r²SCAN run on HfCuLiS₃ (Cmc2₁) (remark: or more) finished: hole mass in the heaviest direction = 50 mₑ